First-principles data

- SiO2 layer on the 4H-SiC(11-20) surface, Si atom (bonded to 2 O at 1.62 to 1.68 Å, 1 C at 1.94 Å and 1 Si at 2.43 Å; 1.3 Å from the defect's centre; 0.6 Å into the amorphous SiO2 from the interface) at an O vacancy (charge 0; 0.6 Å into the amorphous SiO2 from the interface) in a stack: PBEsol ΔSCF on HSE06 geometries (remark: atoms' shifts narrowly missed their lab check; one small model of the interface; the frozen core made Si's shifts 12% too large in test molecules; includes this model's interface dipole) shift in the silicon 2p core-electron binding energy from its mean inside the pristine 4H-SiC 0.81 eV, initial-state term of the Si 2p XPS chemical shift, measured from the mean peak position within the 4H-SiC of the defect-free model 0.53 eV, core-hole relaxation contribution to the Si 2p chemical shift vs. the defect-free 4H-SiC interior average 0.28 eV
- SiO2 on (110) silicon, Si atom (bonded to 2 O at 1.61 to 1.62 Å and 2 Si at 2.31 to 2.35 Å; bonded to the added O; 0.9 Å into the Si from the interface) at interstitial O (charge 0; 0.3 Å into the Si from the interface) in a stack: r2SCAN ΔSCF on HSE06 geometries (remark: atoms' shifts narrowly missed their lab check; one small model of the interface; the frozen core made Si's shifts 12% too large in test molecules) Si 2p core-level shift relative to the mean binding energy inside defect-free Si 1.49 eV